When the reaction N-H* + SiHMe(OEt)2 → N-SiHMe(OEt)* + EtOH (first ligand exchange) on (0001) surface of β-Si3N4 covered with NH2 (6.0 nm⁻²) and NH (6.0 nm⁻²) (1.50 nm² supercell) is calculated with r2SCAN+rVV10 (remark: charges from the smooth valence density), the Bader charge on the reacting N atom in the transition state is -1.91 e, the Bader charge on the reacting H atom in the transition state is 0.57 e, the Bader charge on the reacting Si atom in the transition state is 2.92 e and the Bader charge on the reacting O atom in the transition state is -1.25 e.
We ran r2SCAN+rVV10 on the reaction GeH4(g) + H* → GeH3* + H2(g) (exchange with a surface group; the molecule's H atom bonds to the surface group's H atom, and the rest of the molecule stays on the surface) at a surface N atom on InN(000-1) with adsorbed H (fractional H surface coverage 0.75, slab supercell with 1.30 nm² surface area per side) (remark: the saddle covers only part of the step) and found that its Bader charge of the reacting N atom at the transition state is -1.45 e and its Bader charge of the reacting Ge atom at the transition state is 1.53 e.